{"formula": "Cu2Ga2Te3S", "sg": "C2", "case": "(210) surface", "xc": "r2SCAN+rVV10", "E_surf [J/m2]": 0.55}
{"formula": "Pb2Zr6O", "sg": "P4/mnc", "case": "(100) surface plane", "xc": "DFT-r2SCAN", "E_surf [J/m2]": 1.41}
{"formula": "ilmenite-type TiZnO3", "case": "(0001) surface plane", "xc": "DFT-r2SCAN", "E_surf [J/m2]": 0.73}
{"formula": "RhSn", "sg": "P213", "case": "(210) surface", "xc": "DFT-r2SCAN", "E_surf [J/m2]": 1.18}
{"formula": "ordered Mg1.5Zn1.5Ga4", "sg": "Immm", "case": "(121) surface plane", "xc": "DFT-r2SCAN", "E_surf [J/m2]": 0.69}
{"formula": "Ga9Ag2Sr3", "sg": "Immm", "case": "(001) surface plane", "xc": "DFT-r2SCAN", "E_surf [J/m2]": 0.82}
{"formula": "HfTi3", "sg": "P6/mmm", "case": "(20-21) surface", "xc": "r2SCAN+rVV10", "E_surf [J/m2]": 2.35}
{"formula": "Na2PO3", "sg": "C2/m", "case": "(110) surface plane", "xc": "DFT-r2SCAN", "E_surf [J/m2]": 0.37}
{"formula": "BiAl8Cd8Sb7Te8", "sg": "P1", "case": "(110) surface plane", "xc": "DFT-r2SCAN", "E_surf [J/m2]": 0.49}
{"formula": "BeGeN2", "sg": "C222", "case": "(310) surface plane", "xc": "DFT-r2SCAN", "remark": "may be polar", "E_surf [J/m2]": 2.49}
{"formula": "Sc4Bi3Te", "sg": "Pm-3m", "case": "(310) surface", "xc": "DFT-r2SCAN", "E_surf [J/m2]": 0.65}
{"formula": "ZrAu3", "sg": "Pmmn", "case": "(001) surface", "xc": "DFT-PBEsol", "E_surf [J/m2]": 1.47}
{"formula": "Ho2CF2", "sg": "P-3m1", "case": "(0001) surface plane", "xc": "r2SCAN+rVV10", "E_surf [J/m2]": 0.57}
{"formula": "In7Pt2Zr", "sg": "I4/mmm", "case": "(114) surface plane", "xc": "DFT-r2SCAN", "E_surf [J/m2]": 0.89}
{"formula": "Am2MnN3", "sg": "Immm", "case": "(110) surface plane", "xc": "DFT-r2SCAN", "E_surf [J/m2]": 1.38}
{"formula": "Al2Mg5Sr", "sg": "Immm", "case": "(130) surface plane", "xc": "DFT-r2SCAN", "E_surf [J/m2]": 0.80}